In5AlP5As (P3m1) by SCAN -> reciprocal of the direction-averaged inverse hole effective mass 0.209 m0
CaTeO3 (P21/c), cell parameters taken from SrTeO3 by PBEsol -> reciprocal of the direction-averaged inverse hole effective mass 3.064 m0
CO2 (P42/mnm) by LDA (remark: doubtful) -> reciprocal of the direction-averaged inverse hole effective mass 2.762 m0
NaLiGe2Cl6 (R3) by PBEsol (remark: doubtful) -> reciprocal of the direction-averaged inverse hole effective mass 0.868 m0
C2H4O2SSe (Pc) by rev-vdW-DF2 -> reciprocal of the direction-averaged inverse hole effective mass 1.595 m0
MgPb3Se2Te2 (R3m), under biaxial strain of -1% in the (10-10) plane by PBEsol -> reciprocal of the direction-averaged inverse hole effective mass 0.138 m0, strain energy 1.450 meV/atom, mean in-plane stress σ_∥ (positive = tensile) -0.797 GPa
C6H4Br2O2Se (Pc), at 2 GPa by LDA (remark: doubtful) -> reciprocal of the direction-averaged inverse hole effective mass 3.788 m0
SrSn2Te3 (Immm) by LDA -> reciprocal of the direction-averaged inverse hole effective mass 0.112 m0, Voigt–Reuss–Hill shear modulus 24.35 GPa, polycrystalline Young's modulus (Hill) 62.42 GPa, Poisson's ratio (Voigt–Reuss–Hill average) 0.282, polycrystalline longitudinal elastic wave velocity v_l 3.641 km s⁻¹